First-principles data

r2SCAN run on Ba3Hf2TiO9(10-12) surface (P-3m1), top layer half a layer of O, then Ba3Hf2TiO3 finished: surface energy = 1.53 J/m2
r2SCAN run on orthorhombic dinickel silicide(210) surface, top layer NiSi, then Ni finished: surface energy = 1.88 J/m2
r2SCAN run on antifluorite Rh2As(111) surface, top layer Rh, then As finished: surface energy = 1.56 J/m2
r2SCAN run on Ir3Ge7 (Im-3m), (100) surface, ending in Ir (out of IrGe4) over half a plane of Ge, 4 Ge (out of IrGe4) and Ir4Ge4 finished: surface energy = 1.34 J/m2
r2SCAN run on Ag2GeS3 (Cc), (010) surface, ending in Ag over S finished: surface energy = 0.43 J/m2
r2SCAN run on lithium tetrachlorogallate(100) surface (P21/c), top layer Cl, then GaCl finished: surface energy = 0.10 J/m2
r2SCAN run on orthorhombic PtSi (Pnma), (001) surface, ending in Si over Pt finished: surface energy = 1.59 J/m2
r²SCAN+rVV10 run on K5AuP2 (P63/mmc), (0001) surface, ending in K over P finished: surface energy = 0.29 J/m2